First-principles data

| compound | symmetry | case | functional | remark | result |
|---|---|---|---|---|---|
| Sn2CdPbSe4 | P-1 | neutral Cu interstitial, 32-atom supercell, elemental reference states | GAM | doubtful: it includes the strain energy of another functional's geometry | formation energy 1.86 eV |
| IrRuBaAs2 | I-4m2 | - | PBEsol | without LO-TO splitting | highest optical phonon frequency at Γ 264 cm^-1 |
| (101) Au4Pd2Ca surface | I4/mmm | 8.4 Å thick film | PET-MAD-S 1.6 (machine-learned potential) | - | E_surf 1.12 J/m² |
| BiCa2SbO6 | R-3 | - | r2SCAN | - | K0 131 GPa |
| SnGa2Mg3O8 | Cm | neutral Sn interstitial, 28-atom supercell, elemental reference states | r2SCAN | - | formation energy 7.67 eV |
| ZrSn2F8 | C2/m | - | LDA | doubtful | electron band mass 1.21 m_e |
| InRh3Mg3 | R-3m | - | LDA | - | density of states within about 0.4 eV of the Fermi energy 0.307 states/eV per atom |
| Al2S3 | - | sheet | HISS | - | calculated largest energy gap near the Fermi level 4.680 eV; calculated E_gap (HOMO-LUMO) 4.680 eV |
| (11-20) Ti2HfC2 surface | R-3m | 7.9 Å thick film | SOGGA | doubtful: it includes the strain energy of another functional's geometry | E_surf 3.11 J/m² |
| AlCl3 | R-3 | sheet, 2 layers | HLE17 | - | electron affinity 3.49 eV |
| (11-20) NaCsPH surface | P3m1 | 5.1 Å thick film | HISS | - | calculated minimum direct energy gap 1.163 eV |
| IrMnMoSi | F-43m | - | vdW-DF | doubtful | magnetic moment per atom 0.53 μB/atom |
| BaGeP2 | I-42d | - | SOGGA11 | - | Voigt–Reuss–Hill shear modulus 22.62 GPa; E_Hill 57.97 GPa; elastic tensor component C11 97.96 GPa; elastic tensor component C12 44.39 GPa; elastic tensor component C13 23.47 GPa; elastic tensor component C33 50.33 GPa |
| BiSrCs | P4/nmm | - | PBEsol | - | Voigt–Reuss–Hill shear modulus 7.37 GPa; E_Hill 18.97 GPa; elastic tensor component C11 28.51 GPa; elastic tensor component C12 4.78 GPa; elastic tensor component C13 10.58 GPa |
| Tl3Lu5 | P6_3/mcm | neutral Tl antisite on the Lu site (8-fold site), 32-atom supercell | PBEsol | - | density of states within about 0.4 eV of the Fermi energy 0.942 states/eV per atom |
| (010) Y6P5As surface | C2/m | 17.9 Å thick film | LDA | - | work function Φ 4.03 eV |